First-principles data

We ran r2SCAN+rVV10 on rescaled rev-vdW-DF2 geometries on Nb substituting for one Co atom 1.9 Å beneath the (0001) surface of ferromagnetic Co (remark: the same calculation in rev-vdW-DF2 missed its lab check on pure metals) and found that its E$_f$(Nb_Co) vs. solid Nb and FM bulk Co is 0.64 eV and its segregation energy E$_{seg}$ with respect to the same type of site at a depth of 4.0 Å (negative if this site is favoured) is -0.05 eV. We ran r2SCAN+rVV10 on rescaled rev-vdW-DF2 geometries on one Zr atom filling a monovacancy 4.6 Å beneath the Mo(100) surface (remark: the same calculation in rev-vdW-DF2 missed its lab check on pure metals) and found that its Zr-for-Mo substitution energy vs. solid zirconium and molybdenum is 0.25 eV. When one Ni atom filling a monovacancy 2.3 Å beneath the Ru(10$\bar{1}$1) surface is calculated with BEEF-vdW on rescaled rev-vdW-DF2 geometries (remark: the same calculation in rev-vdW-DF2 missed its lab check on pure metals), the energy of substituting an atom from ferromagnetic solid nickel for ruthenium, with the removed atom going to solid ruthenium is 0.53 eV and the segregation energy E$_{seg}$ with respect to the same type of site at a depth of 4.4 Å (negative if this site is favoured) is 0.16 eV. We ran RPBE on r2SCAN geometries on amorphous Pd$_{80}$Si$_{20}$ with one Pd atom replaced by Ti (mean across local environments, one per site) (remark: not checked against measurements; a learned potential made the glass) and found that its E$_f$ of the substitutional defect relative to bulk Ti and bulk Pd is -0.84 eV. When one niobium atom incorporated on the tantalum sublattice of TaSi$_2$ at 4.2 Å below the silicon-terminated (10$\bar{1}$2) face is calculated with rev-vdW-DF2 (remark: this method missed its lab check on pure metals), the Nb-for-Ta substitution energy vs. solid niobium and tantalum is -0.23 eV. We ran rev-vdW-DF2 on substitutional Zr on one Si site 5.1 Å below the Si-terminated PtSi(011) surface (crystal axes b, a, c in order of increasing length) (remark: this method missed its lab check on pure metals) and found that its Zr-for-Si substitution energy vs. solid zirconium and silicon is 0.31 eV. When amorphous Ru$_{50}$Zr$_{50}$ with one Zr atom replaced by P (mean across local environments, one per site) is calculated with PBEsol on r2SCAN geometries (remark: not checked against measurements; a learned potential made the glass; only 1 site gave a value), the E$_f$ of the substitutional defect relative to bulk P and bulk Zr is 0.16 eV. When the Si/Ti-terminated (131) surface of C54-type TiSi$_2$ containing one In-on-Ti point defect 4.6 Å deep (a < b < c setting) is calculated with rev-vdW-DF2 (remark: this method missed its lab check on pure metals), the reaction energy of In-for-Ti substitution by InH$_3$ gas, with 3/2 H$_2$(g) and solid Ti as by-products is 1.67 eV. When H in place of one Sc atom 4.8 Å below the Sc-terminated ScSi(010) surface (axes c < a < b, H sits at the side of the vacancy, whose formation is included) is calculated with RPBE on rescaled rev-vdW-DF2 geometries (remark: the same calculation in rev-vdW-DF2 missed its lab check on pure metals), the substitutional formation energy of H on the Sc site relative to ½ H$_2$(g) and bulk Sc is 3.05 eV. When one Sc atom filling a single Ir vacancy 2.3 Å beneath the Al/Ir-terminated (110) facet of IrAl is calculated with BEEF-vdW on rescaled rev-vdW-DF2 geometries (remark: the same calculation in rev-vdW-DF2 missed its lab check on pure metals), the Sc-for-Ir substitution energy vs. solid scandium and iridium is 0.40 eV and the segregation energy E$_{seg}$ with respect to the same type of site at a depth of 4.4 Å (negative if this site is favoured) is -0.97 eV. We ran r2SCAN+rVV10 on rescaled rev-vdW-DF2 geometries on the Nb_Al defect 4.2 Å beneath the Al/Ru-terminated (110) surface of RuAl (remark: the same calculation in rev-vdW-DF2 missed its lab check on pure metals; the slab may have a lower magnetic state) and found that its Nb-for-Al substitution energy vs. solid niobium and aluminum is -0.23 eV. We ran RPBE on rescaled rev-vdW-DF2 geometries on Ag in place of one Ti atom 5.1 Å below the Si/Ti-terminated Ti5Si3(0001) surface (remark: the same calculation in rev-vdW-DF2 missed its lab check on pure metals; not fully relaxed) and found that its Ag-for-Ti substitution energy vs. solid silver and titanium is 1.85 eV. We ran RPBE on r2SCAN geometries on Si on Zr's site in amorphous Zr41Si11N48 (mean over sites) (remark: not checked against measurements; a learned potential made the glass) and found that its E$_f$ of the substitutional defect relative to bulk Si and bulk Zr is 2.24 eV. We ran rev-vdW-DF2 on the N-terminated (10$\bar{1}$1) surface of epsilon-phase TaN containing one Zr-on-Ta point defect at a depth of 3.3 Å (remark: this method missed its lab check on pure metals) and found that its Zr-for-Ta substitution energy vs. solid zirconium and tantalum is -0.60 eV. We ran r²SCAN on amorphous Ru$_{50}$Ti$_{50}$ with one Ru atom replaced by Mg (mean across local environments, one per site) (remark: not checked against measurements; a learned potential made the glass) and found that its E$_f$ of the substitutional defect relative to bulk Mg and bulk Ru is 1.01 eV. We ran PBEsol on r2SCAN geometries on amorphous Zr$_{41}$Si$_{11}$N$_{48}$ with one Zr atom replaced by Hf (mean across local environments, one per site) (remark: not checked against measurements; a learned potential made the glass) and found that its E$_f$ of the substitutional defect relative to bulk Hf and bulk Zr is -0.06 eV. We ran BEEF-vdW on rescaled rev-vdW-DF2 geometries on one Ni atom filling a single Ti vacancy 0.8 Å beneath the Si/Ti-terminated (210) facet of TiSi (axes labelled so that b < c < a) (remark: the same calculation in rev-vdW-DF2 missed its lab check on pure metals) and found that its energy of substituting an atom from ferromagnetic solid nickel for titanium, with the removed atom going to solid titanium is 1.38 eV and its segregation energy E$_{seg}$ with respect to the same type of site at a depth of 5.1 Å (negative if this site is favoured) is -0.71 eV. We ran r²SCAN on amorphous Ta$_{50}$N$_{32}$O$_{18}$ with one Ta atom replaced by Ga (mean across local environments, one per site) (remark: not checked against measurements; a learned potential made the glass) and found that its E$_f$ of the substitutional defect relative to bulk Ga and bulk Ta is 1.17 eV. We ran RPBE on rescaled rev-vdW-DF2 geometries on Pd in place of one Si atom 4.5 Å below the Mo/Si-terminated tetragonal MoSi2(110) surface (remark: the same calculation in rev-vdW-DF2 missed its lab check on pure metals) and found that its Pd-for-Si substitution energy vs. solid palladium and silicon is 2.27 eV. When the Sb_Ni defect 3.3 Å beneath the Ni/Si-terminated (010) surface of NiSi (crystal axes b, a, c in order of increasing length) is calculated with RPBE on rescaled rev-vdW-DF2 geometries (remark: the same calculation in rev-vdW-DF2 missed its lab check on pure metals; metastable, as a structure with a displaced host atom lies over 1 eV lower), the substitution energy of Sb for Ni (Sb referenced to gas-phase SbH$_3$ minus 3/2 H$_2$, Ni to ferromagnetic bulk Ni) is 3.21 eV and the segregation energy E$_{seg}$ with respect to the same type of site at a depth of 5.0 Å (negative if this site is favoured) is -0.17 eV. We ran RPBE on r2SCAN geometries on amorphous Ru$_{80}$P$_{20}$ with one Ru atom replaced by Na (mean across local environments, one per site) (remark: not checked against measurements; a learned potential made the glass) and found that its E$_f$ of the substitutional defect relative to bulk Na and bulk Ru is 1.70 eV. We ran rev-vdW-DF2 on a single In_Ti substitution 0.2 Å below the (100) surface of TiN (In shifts off the site during geometry optimization) (remark: this method missed its lab check on pure metals; run without spin, though it may be magnetic) and found that its reaction energy of In-for-Ti substitution by InH$_3$ gas, with 3/2 H$_2$(g) and solid Ti as by-products is 1.27 eV and its segregation energy E$_{seg}$ with respect to the same type of site at a depth of 4.2 Å (negative if this site is favoured) is -2.90 eV. When Si-terminated MnP-type RhSi(011) with one Si atom replaced by Rh at a depth of 2.6 Å (crystal axes b, a, c in order of increasing length) is calculated with rev-vdW-DF2 (remark: this method missed its lab check on pure metals), the Rh-for-Si substitution energy vs. solid rhodium and silicon is 3.17 eV and the segregation energy E$_{seg}$ with respect to the same type of site at a depth of 4.2 Å (negative if this site is favoured) is -0.18 eV. When substitutional vanadium on an tungsten site in a-WSi$_2$ (mean across local environments, one per site) is calculated with RPBE on r2SCAN geometries (remark: not checked against measurements; a learned potential made the glass), the E$_f$ of the substitutional defect relative to bulk V and bulk W is -0.70 eV.